We ran optB88-vdW on ScGa2YN4 (Pmm2) (remark: doubtful: it includes the strain energy of another functional's geometry) and found that its formation enthalpy is -1.22 eV atom⁻¹.

We ran DFT-HSE06 on Pt2Se3 (R-3m) and found that its N(E) within ~0.2 eV of E$_{F}$ is 0.402 states/eV per atom.